- gaseous CrO2(OEt)2, name: diethoxodioxochromium: ωB97M-V//ωB97X-D3(BJ) ΔE$_{relax}$ (anion, neutral geometry → anion geometry) -0.73 eV
- elementary step IrF$_{6}$* → IrF$_{5}$* + F* on C$_{2}$H$_{5}$-covered Ir(111) with 4.8 preadsorbed C$_{2}$H$_{5}$ per nm², 1.03 nm² cell: harmonic transition-state theory on RPBE//rev-vdW-DF2 (remark: may be too fast, as any rise to the separated fragments isn't counted) 200 °C forward rate constant, log10(k/s⁻¹) 2.8, 300 °C forward rate constant, log10(k/s⁻¹) 4.4, 400 °C forward rate constant, log10(k/s⁻¹) 5.6, log10 of the probability of reaction per impinging gas molecule at 300 °C, provided the layer does not block it -11.9
- zinc-blende gallium arsenide (space group F$\bar{4}$3m, No. 216), ($\mathrm{Li_{i}}$–$\mathrm{Be_{Ga}}$) defect complex, charge 0, C3v symmetry, local vibrational mode: the highest of 4: r²SCAN (remark: may depend on the cell's size and k-points) harmonic wavenumber 572 cm⁻¹, harmonic wavenumber ν̃ of the ⁶Li-labeled defect (⁶Li replacing ⁷Li) 575 cm⁻¹
- hydroxylated m-HfO$_{2}$($\bar{1}$11) (2.3 terminal OH and 2.3 μ-OH per nm²), band of the torsion of OH bonded to Hf (mixed with the bend of OH bonded to Hf; motion of the slab's own bonds; one mode per cell) at the reacting site after the step O-H* + O-Hf(OH)3* → (O)2Hf(OH)2* + H2O (earlier: HfCl4 binds at O-H and loses Cl as HCl, then H2O replaces the grafted group's Cl with OH, releasing HCl (three times)), 1.3 nm² cell: GGA-PBEsol (remark: not checked against measurements; the product may have lower forms; less sure, as it couples to atoms that were held) I$_{IR}$ per cell (E ⊥ surface) 42 km/mol